First-principles data

rhombohedral ordered Hg0.5Zn0.5O (space group R-3m)
functional: DFT (r2SCAN)
average QTAIM charge of Hg: 0.80 e
average QTAIM charge of Zn: 1.39 e
average QTAIM charge of O: -1.09 e

orthorhombic MgPdAl (space group Imma)
functional: DFT (r2SCAN)
average QTAIM charge of Mg: 1.58 e
average QTAIM charge of Pd: -2.34 e
average QTAIM charge of Al: 0.76 e

Ru2Ir3Zn (space group P4/mmm)
functional: DFT (r2SCAN)
average QTAIM charge of Ru: 0.31 e
average QTAIM charge of Ir: -0.37 e
average QTAIM charge of Zn: 0.51 e

monoclinic Cs2SnTe2Se (space group C2/m)
functional: r2SCAN+rVV10
average QTAIM charge of Cs: 0.79 e
average QTAIM charge of Sn: 0.99 e
average QTAIM charge of Te: -0.83 e
average QTAIM charge of Se: -0.90 e

V3W6Mo (space group P-1)
functional: DFT (r2SCAN)
average QTAIM charge of V: 0.72 e
average QTAIM charge of W: -0.36 e
average QTAIM charge of Mo: 0.01 e

tetragonal Li2MnSiS4 (space group I-4)
functional: DFT (r2SCAN)
average QTAIM charge of Li: 0.89 e
average QTAIM charge of Mn: 1.23 e
average QTAIM charge of Si: 2.71 e
average QTAIM charge of S: -1.43 e

Nd2WO6 (space group P212121)
functional: DFT (r2SCAN)
average QTAIM charge of Nd: 2.27 e
average QTAIM charge of W: 3.13 e
average QTAIM charge of O: -1.28 e

CsRbCu2Se2 (space group P21/m)
functional: r2SCAN+rVV10
average QTAIM charge of Cs: 0.78 e
average QTAIM charge of Rb: 0.80 e
average QTAIM charge of Cu: 0.16 e
average QTAIM charge of Se: -0.95 e

orthorhombic Dy2Co3Ga9 (space group Cmcm)
functional: DFT (r2SCAN)
average QTAIM charge of Dy: 1.47 e
average QTAIM charge of Co: -0.55 e
average QTAIM charge of Ga: -0.14 e

Yb2FeSbO7 (space group Imma)
functional: r2SCAN+U
average QTAIM charge of Yb: 2.17 e
average QTAIM charge of Fe: 1.96 e
average QTAIM charge of Sb: 3.08 e
average QTAIM charge of O: -1.34 e

Fe5Ge2 (space group C2/m)
functional: DFT (r2SCAN)
average QTAIM charge of Fe: 0.15 e
average QTAIM charge of Ge: -0.37 e

cubic Fr2LiEuBr6 (space group Fm-3m)
functional: r2SCAN+rVV10
average QTAIM charge of Fr: 0.87 e
average QTAIM charge of Li: 0.91 e
average QTAIM charge of Eu: 1.85 e
average QTAIM charge of Br: -0.75 e

orthorhombic Ba2BiAs2 (space group Cmmm)
functional: r2SCAN+rVV10
average QTAIM charge of Ba: 1.27 e
average QTAIM charge of Bi: -0.82 e
average QTAIM charge of As: -0.85 e

trigonal CaTc2O8 (space group P-3m1)
functional: r2SCAN+rVV10
average QTAIM charge of Ca: 1.69 e
average QTAIM charge of Tc: 2.63 e
average QTAIM charge of O: -0.87 e

monoclinic La2CuTiO6 (space group P2_1/c)
functional: r2SCAN+U
average QTAIM charge of La: 2.16 e
average QTAIM charge of Cu: 1.24 e
average QTAIM charge of Ti: 2.34 e
average QTAIM charge of O: -1.32 e

rhombohedral Ac2Ni2Se (space group R-3m)
functional: r2SCAN+rVV10
average QTAIM charge of Ac: 1.64 e
average QTAIM charge of Ni: -0.92 e
average QTAIM charge of Se: -1.44 e